- Mg diffusion in bulk hcp Ru: RPBE (remark: the same calculation in r2SCAN missed its lab check) energy of substitutional Mg above the most favourable Mg configuration there 0.00 eV, relative energy of the substitutional Mg–vacancy pair on Ru sites, referenced to the most stable Mg state there 2.38 eV